Computed values

| Crystal | Space group | System | Functional | Cell volume per atom [Å³ per atom] |
|---|---|---|---|---|
| Al2PSb | P-4m2 | under uniaxial strain of +2.4% in the [100] direction | rev-vdW-DF2 | 25 |